Calculated properties

Crystal; Symmetry; Case; Method; Remark; Result; experiment
Nb-Rh-Al compound NbRh2Al3; P4/mmm, #123; -; PBEsol+DMFT; -; "maximum PM-phase persistent d-shell moment 0.093 μB; max. instantaneous d moment 1.710 μB; quasiparticle mass enhancement factor m*/mb 1.089"; -
GaGeSb(10-11) surface; R-3m, #166; 14.5 Å thick film; GGA-PBEsol; -; surface formation energy 0.7 J/m^2; -
SrZn2Al5; Immm; (010) surface, 7.3 Å film; r²SCAN; -; WF 3.9 eV; -
Cu3AsSe4; I-42m; P substituting for Cu (site 2 of 2), 1 in 12; AM05; -; average DOS within approximately ±0.4 eV of the Fermi level 0.400 states/eV per atom; -
Ag-Pt-Cu-Al compound AgPt3Cu2Al10; Amm2, #38; -; r²SCAN; -; "crystallographic density Dx 7.615 g/cm^3; mean nearest-neighbour distance 2.610 Å; a 5.597 Å; length of lattice vector b 5.579 Å; lattice parameter c 15.22 Å; Ag–neighbour distance averaged over the 12 closest atoms 2.767 Å"; -
yttrium scandium nitride Y3Sc4N7; Immm, #71; neutral nitrogen vacancy defect (Vac_N) (site 2 of 4), periodic cell with 28 atoms; rSCAN; -; "theoretical largest eigenvalue gap in the neighborhood of the Fermi level 0.803 eV; theoretical ε(lowest unoccupied) − ε(highest occupied) 0.000 eV"; -
W-Ir-Rh compound W2IrRh; I4/mmm, #139; (100)-oriented surface, 5.8 Å thick film; r²SCAN; -; "mean nearest-neighbour distance 2.686 Å; z_max − z_min of the slab's atomic positions 3.759 Å; shortest interatomic distance 2.677 Å"; -
CaOCl; -; neutral Cl vacancy in a sheet, 24-atom cell, from the pure elements; r²SCAN; -; ΔEf 2.7 eV; -
HfPdCu; -; (110) film, about 7 Å thick, with Co for the outermost Cu; DFT-LDA; -; WF 4.6 eV; -
titanium monosilicide (TiSi); Cmmm, #65; (010)-oriented surface, 10.3 Å thick film; r²SCAN; -; "mean nearest-neighbour distance 2.639 Å; z_max − z_min of the slab's atomic positions 8.419 Å; shortest interatomic distance 2.638 Å"; -
Ba-Pt compound BaPt; P63/mmc, #194; aluminum replacing platinum (Al_Pt), 25% Al substitution; HSE; -; theoretical ε(lowest unoccupied) − ε(highest occupied) 0.000 eV; -
francium yttrium oxide FrYO2; P63/mmc, #194; sulfur replacing oxygen (S_O), sublattice concentration 1/16; HSE; doubtful: it includes the strain energy of another functional's geometry; substitutional energy 1.7 eV; -
IrNi6Cu5; Immm; -; r²SCAN; -; "average DOS within approximately ±0.4 eV of the Fermi level 0.974 states/eV per atom; spin polarization around the Fermi energy -42.23 %; highest spin moment of any atom 0.645 μB"; -
Pt-Au-Sn compound Pt2AuSn4; -; (0001) film, ≈9-Å-thick layer with the outermost Sn substituted by Al, indices in the ordered crystal's lattice basis; r²SCAN; -; WF 4.5 eV; -
Nb-Cu-Ni-Al compound Nb8Cu3NiAl12; R-3m, #166; -; r²SCAN; -; "average DOS within approximately ±0.4 eV of the Fermi level 0.387 states/eV per atom; formation energy referenced to the R-3m phases of Nb2CuAl3 and Nb2NiAl3 0.332 meV/atom"; -
Y-Cu-Ga-Al compound Y2Cu4GaAl3; P-4m2, #115; silicon replacing gallium (Si_Ga), sublattice concentration 1/4; GGA-PBEsol; -; average DOS within approximately ±0.4 eV of the Fermi level 0.475 states/eV per atom; -
α-bismuth(III) selenide; -; nickel replacing bismuth (Ni_Bi), sublattice concentration 1/14; HSE; doubtful: the moment doesn't fit the electron count, so bands are partly filled on this k-mesh; "theoretical largest eigenvalue gap in the neighborhood of the Fermi level 0.960 eV; theoretical ε(lowest unoccupied) − ε(highest occupied) 0.000 eV; M_tot per cell 1.5 μB; highest spin moment of any atom 1.542 μB"; undoped Bi2Se3 (tetradymite, R-3m): band gap = 0.27 eV (298 K)
barium strontium antimonide Ba2SrSb2; P-3m1, #164; -; GGA-PBEsol; without LO-TO splitting; highest phonon wavenumber at q = 0 (without LO–TO splitting) 119 1/cm; -
K2HN3C3O3; Cmcm, #63; neutral carbon vacancy defect (Vac_C) (site 1 of 2), 24 atoms per supercell, pure elements as reference; HSE; -; ΔEf 4.0 eV; -
lithium europium oxide LiEuO2; Pnma, #62; (100)-oriented surface, 11.3 Å thick film; GGA-PBEsol; -; surface formation energy 1.2 J/m^2; -
Zr-Ir compound Zr5Ir3; P63/mcm, #193; ruthenium replacing iridium (Ru_Ir), sublattice concentration 1/12; BEEF-vdW; -; average DOS within approximately ±0.4 eV of the Fermi level 0.886 states/eV per atom; -
Cs2PoI6(111) surface; Fm-3m, #225; 13.5 Å thick film; HSE; -; electron affinity (EA) 3.8 eV; -
Ti-Nb-Co compound Ti2NbCo; P4/mmm, #123; (110)-oriented surface, 8.5 Å thick film; DFT-LDA; -; WF 4.3 eV; -
Nb-W-Mo compound NbW2Mo; Immm, #71; -; HSE; -; theoretical E_gap 0.0 eV; -
rubidium indium bromide RbInBr2; C2/c, #15; -; LAK; -; electron band mass 0.59 m0; -
LaBi2O4I; P4/mmm; Pb substituting for Bi, 1 in 8; r²SCAN; -; "a 4.015 Å; lattice parameter c 9.884 Å; mean dopant–neighbour distance over the 4 closest atoms 2.385 Å; relative change in volume per atom 1.262 %"; -
Cr3GeC; Cmcm, #63; indium replacing germanium (In_Ge), sublattice concentration 1/6; GGA-PBEsol; -; "average DOS within approximately ±0.4 eV of the Fermi level 1.029 states/eV per atom; spin polarization around the Fermi energy 1.78 %; highest spin moment of any atom 0.743 μB"; -
Y2CSe; P63/mmc, #194; neutral carbon vacancy defect (Vac_C), periodic cell with 32 atoms; TASK; -; "theoretical largest eigenvalue gap in the neighborhood of the Fermi level 0.666 eV; theoretical ε(lowest unoccupied) − ε(highest occupied) 0.000 eV"; -
KCrSeTe; R3m; -; HSE; -; "theoretical largest eigenvalue gap in the neighborhood of the Fermi level 1.085 eV; theoretical ε(lowest unoccupied) − ε(highest occupied) 1.085 eV; highest spin moment of any atom 3.349 μB"; -
CoAsTe(001) surface; P213, #198; 14.8 Å thick film; HISS; -; theoretical minimum direct energy gap 1.391 eV; -
Cu2GeSeS2; Cc, #9; -; GGA-PBEsol; -; formation energy referenced to the Cc phases of Cu2GeSe3 and Cu2GeS3 9.453 meV/atom; -
plutonium platinum silicide PuPt2Si2; P4/nmm, #129; (100)-oriented surface, 6.3 Å thick film; SOGGA; not the ground state; net magnetic moment μ 1.1 μ_B/atom; -